Within PBEsol, the band of the Si-O stretch of OH bonded to Si (mixed with the motion of the slab's own bonds; one mode per cell) at the reacting site before the step O-HfCl3* + H → O-HfCl2* + HCl (earlier: HfCl4 binds at O-H and loses Cl as HCl) on SiO2(101) (α-cristobalite, 4.9 single silanols/nm²) (in-plane cell area of 1.6 nm²) (remark: such values missed their lab check in r2SCAN+rVV10) is found to have a harmonic frequency ω of 908 cm-1.
Within rev-vdW-DF2, the band of the symmetric La-F stretch of F bonded to two La (mixed with the antisymmetric La-F stretch of F bonded to four La; antisymmetric La-F stretch of F bonded to three La; one mode per cell) on fluorinated hexagonal La2O3(0001), with 15.0 F per nm² (in-plane cell area of 1.2 nm²) (remark: such values missed their lab check in r2SCAN+rVV10; one of several forms of this termination; less sure, as it couples to atoms that were held) is found to have a harmonic frequency ω of 336 cm-1.
Within r2SCAN, a complex of a N interstitial and a B-for-Ga substitution (N_i–B_Ga) in GaN (charge +3, Cs symmetry, local vibrational mode: the 7th highest of 13, mostly of atoms other than the defect's N and B, in a phonon gap) (remark: its lab check passed, but had no case like this) is found to have a harmonic frequency ω of 517 cm-1, a harmonic wavenumber after ¹⁴N → ¹⁵N isotopic substitution at the defect N atom of 516 cm-1 and a harmonic frequency ω with nitrogen-15 substituted for one nitrogen-14 atom at a distance of 1.46 Å from the defect's boron of 508 cm-1.
The band of the bend of OH bonded to two Hf (the lower in wavenumber of 2 such; 2 modes per cell) at the reacting site before the step O-H* + Si(nPr)Cl3 → O-Si(nPr)Cl2* + HCl on hydroxylated monoclinic HfO2(-111) with terminal and bridging OH densities of 2.3 and 2.3 nm⁻² respectively (in-plane cell area of 1.3 nm²) was studied in rev-vdW-DF2 (remark: such values missed their lab check in r2SCAN+rVV10), where its harmonic freq. (intensity-weighted avg.) equals 939 cm-1.
Within r2SCAN+rVV10, a loss peak (mostly the O-H stretch of hydrogen-bonded OH bonded to three Al) in the infrared difference spectrum (after less before, reacting groups only, field normal to the surface, 20 cm-1 line width) of the step O-H* + HfCl4 → O-HfCl3* + HCl on hydroxylated α-Al2O3(1-102), with 4.1 terminal OH and 4.1 bridging OH per nm² (1.2 nm² cell) (remark: such values missed their lab check in r2SCAN+rVV10; the product may have lower forms) is found to have a harmonic frequency ω of 2860 cm-1.
The band of the antisymmetric N-H stretch of NH2 bonded to Si (2 modes per cell) at the reacting site after the step N-H* + HfCl4 → N-HfCl3* + HCl on β-Si3N4(10-10) with 4.5 NH2 and 4.5 NH per nm² (1.3 nm² cell) was studied in r2SCAN+rVV10 (remark: such values missed their lab check in r2SCAN+rVV10; the product may have lower forms), where its harmonic freq. (intensity-weighted avg.) equals 3611 cm-1, its 0→1 transition wavenumber (Morse oscillator estimate) equals 3454 cm-1 and its harmonic wavenumber with deuterium substituted for hydrogen equals 2662 cm-1.
Within rev-vdW-DF2, the band of the O-H stretch of weakly hydrogen-bonded OH bonded to two Zn (one mode per cell) at the reacting site before the step O-H* + O-MoO2Cl* → (O)2MoO2* + HCl (earlier: MoO2Cl2 binds at O-H and loses Cl as HCl) on amorphous InGaZnO4 with 6.9 OH/nm² (in-plane cell area of 1.2 nm²) (remark: such values missed their lab check in r2SCAN+rVV10; one small patch, and a learned potential made the glass) is found to have a harmonic frequency ω of 3599 cm-1.
The band of the symmetric B-H stretch of BH2 bonded to two Ge (one mode per cell) at the reacting site after the step BH3(g) → BH2* + H* (at the two atoms of one dimer (bare Ge and bare Ge)) on bare Ge(001)-2×1 (in-plane cell area of 2.6 nm²) was studied in PBEsol (remark: other bonds also changed, which the equation doesn't show; the product may have lower forms), where its harmonic frequency ω equals 2432 cm-1.
Within r2SCAN, a complex of an O interstitial and a Hf-for-Y substitution (O_i–Hf_Y) in cubic O3Y2 in Ia-3 (charge +1, C1 symmetry, local vibrational mode: the only one, mainly a stretch of O-O) (remark: its lab check passed, but had no case like this) is found to have a harmonic frequency ω of 915 cm-1, a harmonic vibrational frequency with ¹⁸O substituted for ¹⁶O at the defect O atom of 891 cm-1 and a harmonic wavenumber ν̃ with oxygen-18 substituted for one oxygen-16 atom at a distance of 1.48 Å from the defect's oxygen of 888 cm-1.
The band of the bend of SiH bonded to three Si (2 modes per cell) at the reacting site before the step Si-H* + SiPh(OMe)3 → Si-SiPh(OMe)2* + MeOH on (2×1)-reconstructed Si(100) surface with each dimer atom capped by a single H (in-plane cell area of 1.2 nm²) was studied in PBEsol, where its harmonic freq. (intensity-weighted avg.) equals 583 cm-1.
A complex of a Se-site vacancy and a N-for-Se substitution (V_Se–N_Se) in SeZn (charge +1, Cs symmetry, local vibrational mode: the 3rd highest of 4, mainly a stretch of Zn-N) was studied in HSE06 at r2SCAN's lattice (remark: the structure may be metastable in r2SCAN), where its harmonic wavenumber for a supercell of 64 lattice sites with single-k-point sampling equals 513 cm-1.
Within PBEsol, the band of the umbrella of CH3 bonded to N (mixed with the antisymmetric deformation of CH3 bonded to N; 3 modes per cell) at the reacting site before the step NMe2* + H* → HNMe2 (earlier: HNMe2 dissociates at a bond to H) on bare Ir(111) surface (in-plane cell area of 1.0 nm²) (remark: such values missed their lab check in r2SCAN+rVV10) is found to have a harmonic freq. (intensity-weighted avg.) of 1373 cm-1.
Within r2SCAN, a complex of N in an interstitial position and Si on the C site (N_i–Si_C) in 4H-CSi (4H polytype, charge +1, C1 symmetry, local vibrational mode: the highest of 5) is found to have a harmonic frequency ω of 1131 cm-1, a harmonic wavenumber after ¹⁴N → ¹⁵N isotopic substitution at the defect N atom of 1101 cm-1 and a wavenumber ν̃ in the harmonic approximation (Si-30 replacing Si-28 on the defect's Si site) of 1129 cm-1.
Within rev-vdW-DF2, the band of the bend of OH bonded to two Zr (the 2nd highest in wavenumber of 3 such; 3 modes per cell) at the reacting site before the step O-H* + MoO2Cl2 → O-MoO2Cl* + HCl on hydroxylated monoclinic ZrO2(001), with 7.5 bridging OH per nm² (1.1 nm² cell) (remark: such values missed their lab check in r2SCAN+rVV10) is found to have a harmonic freq. (intensity-weighted avg.) of 674 cm-1.
Within r2SCAN+rVV10, the band of the Ge-H stretch of GeH bonded to three Si (one mode per cell) at the reacting site before the step O-H* + HfCl4 → O-HfCl3* + HCl on Si0.5Ge0.5(100) in which the dimer Si carries OH and the dimer Ge carries H, alternating sides along the row (in-plane cell area of 1.2 nm²) (remark: one random arrangement of the alloy) is found to have a harmonic frequency ω of 2040 cm-1, a 0→1 transition wavenumber (Morse oscillator estimate) of 1958 cm-1 and a harmonic wavenumber with deuterium substituted for hydrogen of 1452 cm-1.
The band of the skeletal bend at CH bonded to two C and Ru (mixed with the Ru-C stretch of CH bonded to two C and Ru; the lower in wavenumber of 2 such; 2 modes per cell) at the reacting site before the step C5H5* + H* → CpH (earlier: CpH dissociates at a bond to H) on bare Ru(0001) surface (in-plane cell area of 1.0 nm²) was studied in r2SCAN+rVV10 (remark: such values missed their lab check in r2SCAN+rVV10), where its harmonic freq. (intensity-weighted avg.) equals 607 cm-1.
The band of the antisymmetric deformation of CH3 bonded to Si (mixed with the antisymmetric deformation of CH3 bonded to N; umbrella of CH3 bonded to N; 7 modes per cell) at the reacting site after the step SiMe3(NMe2) → SiMe3* + NMe2* on bare Cu(100) surface (in-plane cell area of 1.0 nm²) was studied in rev-vdW-DF2 (remark: such values missed their lab check in r2SCAN+rVV10; the product may have lower forms), where its harmonic freq. (intensity-weighted avg.) equals 1387 cm-1.
The band of the bend of OH bonded to three Mo (the lower in wavenumber of 2 such; one mode per cell) at the reacting site after the step H2O → OH* + H* (H2O dissociates at a bond to H) on bare Mo(110) surface (in-plane cell area of 1.1 nm²) was studied in rev-vdW-DF2 (remark: such values missed their lab check in r2SCAN+rVV10; the product may have lower forms), where its harmonic frequency ω equals 550 cm-1.
A complex of H in an interstitial position and a N-for-P substitution (H_i–N_P) in GaP (charge +1, C3v symmetry, local vibrational mode: the 2nd highest of 4, a bend or wag of H across its bond to N, 2-fold degenerate) was studied in r2SCAN, where its harmonic frequency ω equals 852 cm-1, its harmonic wavenumber for a supercell of 64 lattice sites with single-k-point sampling equals 861 cm-1, its ω_harm (defect H → D) equals 640 cm-1 and its harmonic wavenumber after ¹⁴N → ¹⁵N isotopic substitution at the defect N atom equals 850 cm-1.
A complex of an O-for-P substitution and an O-for-P substitution (O_P–O_P) in InP (charge 0, C2v symmetry, local vibrational mode: the 5th highest of 5, shared by the defect's O and O, in a phonon gap) was studied in r2SCAN (remark: its lab check passed, but had no case like this), where its harmonic frequency ω equals 205 cm-1 and its ω_harm (¹⁸O substituted for ¹⁶O at both defect O atoms) equals 196 cm-1.
A complex of a Ta-for-Mo substitution and a N-for-S substitution (Ta_Mo–N_S) in 2H-MoS2 (2H polytype, at the measured lattice, charge -1, Cs symmetry, local vibrational mode: the 3rd highest of 3) was studied in PBEsol, where its harmonic frequency ω equals 534 cm-1.
Within PBEsol, the band of the Ga-O stretch of O bonded to Ga and Mo (mixed with the skeletal bend at Mo bonded to As, Cl and two O; skeletal bend at Ga bonded to three As and O; one mode per cell) at the reacting site after the step MoO2Cl2 → MoO2Cl* + Cl* on pristine GaAs(110) (in-plane cell area of 1.4 nm²) (remark: the product may have lower forms) is found to have a harmonic frequency ω of 316 cm-1.
A complex of a C-for-S substitution and a C-for-S substitution (C_S–C_S) in tungstenite (S2W) in P63/mmc (2H polytype, at the measured lattice, charge -1, D3h symmetry, local vibrational mode: the highest of 5, shared by the defect's C and C, 2-fold degenerate) was studied in HSE06, where its harmonic frequency ω equals 730 cm-1.
The band of the scissor of AsH2 bonded to Si (one mode per cell) at the reacting site after the step AsH3(g) → AsH2* + H* (at the two atoms of one dimer (bare Si and bare Si)) on clean Si0.25Ge0.75(001)(2×1) (in-plane cell area of 2.5 nm²) was studied in r2SCAN+rVV10 (remark: the product may have lower forms), where its harmonic frequency ω equals 972 cm-1 and its harmonic wavenumber with deuterium substituted for hydrogen equals 692 cm-1.